DFT results

Q: What does GGA-PBEsol give for F on C's site in 3C-SiC (F-43m) (charge +2, 1 unpaired electron) (remark: from a small supercell, whose images affect the defect strongly)?
A: The distance from F to Si (the nearest Si) is 1.92 Å and the distance from F to Si (the 2nd to 4th nearest Si) is 2.27 Å.